{"formula": "Ir3PtAg4", "sg": "P-6m2", "xc": "PET-OMat-S (machine-learned potential)", "modulus of rigidity (Hill average) [GPa]": 60.99, "polycrystalline Young's modulus (Hill) [GPa]": 164.7, "single-crystal elastic constant C11 [GPa]": 338.5, "single-crystal elastic constant C12 [GPa]": 153.3, "single-crystal elastic constant C13 [GPa]": 105.5, "single-crystal elastic constant C33 [GPa]": 266.3}